PET-OMat-S (machine-learned potential) predicts that FeCoGeSi in #4 has a formation energy per atom of -0.32 eV per atom.

PBEsol predicts that vacancy-ordered double perovskite caesium hexachloroplumbate(IV) in #225 (remark: doubtful: it includes the strain energy of another functional's geometry) has a formation energy per atom of -1.43 eV per atom.

PBEsol predicts that HfNb₄C₂N₃ in #166 (remark: doubtful: it includes the strain energy of another functional's geometry) has a formation energy per atom of -1.06 eV per atom.

r²SCAN predicts that SnGe₂Te₃ in #8 (remark: doubtful: it includes the strain energy of another functional's geometry) has a formation energy per atom of -0.09 eV per atom.

LDA gives rock-salt HfC in Fm-3m a formation energy per atom of -1.03 eV per atom. Experiment gives it a formation enthalpy of -219 kJ/mol (NaCl type).

SCAN gives Cr₃CN₂ in #71 (remark: doubtful: it includes the strain energy of another functional's geometry) a formation energy per atom of -0.36 eV per atom.

PBE predicts that Y₂ScGaN₄ in #166 has a formation energy per atom of -1.32 eV per atom.

MACE-MPA-0 (machine-learned potential) gives ZrNbO4 in C2/m a formation energy per atom of -3.01 eV per atom.

r²SCAN gives TiSiO4 in P4122 a formation energy per atom of -3.08 eV per atom.

PBE predicts that Dy₂MnSi₄ in #63 has a formation energy per atom of -0.46 eV per atom.

r²SCAN predicts that Nb₃Mo₃Co₇ in #160 has a formation energy per atom of 0.00 eV per atom.

PBEsol+D3(BJ) predicts that Al₄PAs₂Sb in #38 has a formation energy per atom of -0.28 eV per atom.

r²SCAN gives barium monosulfide in #194 (NiAs-type starting geometry) a formation energy per atom of -2.34 eV per atom. Experimentally, BaS (Fm-3m) has a formation enthalpy of -464 kJ/mol, or -2.4 eV/atom (298 K).

PET-MAD-S 1.6 (machine-learned potential) predicts that Li₂TlAl in #225 has a formation energy per atom of -0.14 eV per atom.

rev-vdW-DF2 gives TiTeSe in #156 a formation energy per atom of -0.95 eV per atom.

PBEsol gives CdHgZnSe₃ in #20 a formation energy per atom of -0.46 eV per atom.

PBE gives Pb3SnTi2O9 in Cm (remark: doubtful: it includes the strain energy of another functional's geometry) a formation energy per atom of -1.93 eV per atom.

PBE+U gives Gd3ReO7 in Cmcm a formation energy per atom of -3.28 eV per atom.

MACE-MPA-0 (machine-learned potential) predicts that Ti₂RhAl₃ in #25 has a formation energy per atom of -0.56 eV per atom.

SCAN predicts that ThNiSn in F-43m has a formation energy per atom of -0.78 eV per atom.

r²SCAN+rVV10 gives Pt3S2Se4 in C2/m (remark: doubtful: it includes the strain energy of another functional's geometry) a formation energy per atom of -0.45 eV per atom.

optB88-vdW predicts that Ge₂Au₂Te₅ in #164 (remark: doubtful: it includes the strain energy of another functional's geometry) has a formation energy per atom of -0.03 eV per atom.

SevenNet-l3i5 (machine-learned potential) predicts that FeIrCdPb in #99 has a formation energy per atom of 0.48 eV per atom.

vdW-DF2 gives PtIrNi₂Si₄ in #6 a formation energy per atom of -0.35 eV per atom.

r²SCAN gives HfWCN in P3m1 (remark: doubtful: it includes the strain energy of another functional's geometry) a formation energy per atom of -0.72 eV per atom.

PBE predicts that Ba₂HgB₂O₆ in #166 has a formation energy per atom of -2.22 eV per atom.

PBE predicts that TaNb3N4 in C2/m (remark: doubtful: it includes the strain energy of another functional's geometry) has a formation energy per atom of -1.01 eV per atom.

PBE predicts that GeSi7 in R3m has a formation energy per atom of 0.01 eV per atom.

PBEsol predicts that CaCo2HfO6 in R32 has a formation energy per atom of -2.14 eV per atom.

optB88-vdW gives AlNbCSi in #160 a formation energy per atom of -0.20 eV per atom.

PBE gives Co₃Ni₅Si₈ in #6 a formation energy per atom of -0.52 eV per atom.

SevenNet-0 (machine-learned potential) predicts that MnFeNi in Cm has a formation energy per atom of 0.00 eV per atom.